At the r²SCAN level, HoAgSe2 (space group I-42d) (remark: 4f moments left out) shows a net moment of 0.00 μB/atom.
According to r²SCAN, BaRh5Ge2Sb (space group Cmcm, #63) has a net moment of 0.00 μB/atom.
At the GGA-PBEsol level, RuPSe (space group P21/c, #14) shows a net moment of 0.00 μB/atom.
According to r2SCAN+U, Mg3Fe3O8 (space group C2/m, #12) has a net moment of 0.00 μB/atom.
At the r2SCAN+U level, Ni3TeO6 (space group P-31c, #163) (remark: the magnetic order is undecided) shows a net moment of 0.00 μB/atom.
According to r²SCAN, Mn4CuAu (space group P4/mmm, #123) has a net moment of 0.00 μB/atom.
According to GGA-PBE, Cs2SrSn4 (space group P63mc) has a net moment of 0.00 μB/atom.
At the r²SCAN level, NiAs-type AlAs (space group P63/mmc, #194) shows a net moment of 0.00 μB/atom.
According to r²SCAN, CsLi(NH2)2 (space group P6222, #180) has a net moment of 0.00 μB/atom.
According to GGA-PBE, YCuBeSi2 (space group I-4m2) has a net moment of 0.00 μB/atom.
At the r2SCAN+rVV10 level, CsKAgSb (space group Ama2, #40) shows a net moment of 0.00 μB/atom.
At the r²SCAN level, RhIrO4 (space group Cmm2, #35) (remark: the magnetic order is undecided) shows a net moment of 0.06 μB/atom.
According to HSE, Ba(N3)Cl (space group P21/m, #11) has a net moment of 0.00 μB/atom.
According to HSE, BaLu2MgO5 (space group Immm) has a net moment of 0.00 μB/atom.
At the r2SCAN+rVV10 level, TlAgF4 (space group I-4m2, #119) shows a net moment of 0.00 μB/atom.
According to r2SCAN+D4, LiAuCl2 (space group P63/mmc, #194) has a net moment of 0.00 μB/atom.
According to r²SCAN, YUAs2 (space group R-3m, #166) has a net moment of 0.00 μB/atom.
According to HSEsol, AgAlSi2P4 (space group I-42m, #121) has a net moment of 0.00 μB/atom.
At the r²SCAN level, LiHfSe2 (space group P-3m1, #164) shows a net moment of 0.00 μB/atom.
According to r²SCAN, Ra2MgUO6 (space group P63mc) has a net moment of 0.00 μB/atom.
At the r²SCAN level, AlGeSbO6 (space group P42nm, #102) shows a net moment of 0.00 μB/atom.
According to r2SCAN+rVV10, Fr4TlBr5 (space group R-3m) has a net moment of 0.00 μB/atom.
At the GGA-PBE level, WSBr4 (space group P-1) shows a net moment of 0.00 μB/atom.
According to r²SCAN, CsRu2P2 (space group I4/mmm, #139) has a net moment of 0.00 μB/atom.
According to r²SCAN, HB3O5 (space group P21/c, #14) has a net moment of 0.00 μB/atom.
At the r²SCAN level, LaRh (space group Pm-3m, #221) shows a net moment of 0.00 μB/atom.
According to r²SCAN, LaPtH5 (space group P21, #4) has a net moment of 0.00 μB/atom.
At the GGA-PBE level, Si2O3F2 (space group Fdd2, #43) shows a net moment of 0.00 μB/atom.
At the r²SCAN level, Ga5Al(BO3)6 (space group P-1, #2) shows a net moment of 0.00 μB/atom.
According to r²SCAN, KNa2CuO2 (space group Pnnm, #58) has a net moment of 0.00 μB/atom.
At the r2SCAN+U level, ZnFe2O4 (space group I-42d) shows a net moment of 0.00 μB/atom.
According to GGA-PBE, pyrite-type RhTe2 has a net moment of 0.00 μB/atom.